{"formula": "CdHg2S3", "sg": "Cm", "xc": "PET-OMAD-S (machine-learned potential)", "remark": "without LO-TO splitting", "top optical phonon [cm-1]": 288}
{"formula": "Fe2CoNi", "sg": "P4/mmm", "xc": "MEAM (force field)", "remark": "without LO-TO splitting", "top optical phonon [cm-1]": 282}